Calculated properties

Formula & Space group & Case & Functional & Remark & Mean electron effective mass [electron masses] \\
\hline
ilmenite-type ZnGeO3 & R-3, No. 148 & under +3% shear between [1-100] and [0001] & r²SCAN & - & 0.25 \\
rhombohedral InCaSbSe & R3m, No. 160 & - & LDA & - & 0.05 \\
monoclinic C2H8N2 & P21/c, No. 14 & at 1 GPa & LDA & - & 0.64 \\
orthorhombic AuCsO & Cmcm, No. 63 & - & r²SCAN & doubtful: two programs disagree under PBEsol & 0.92 \\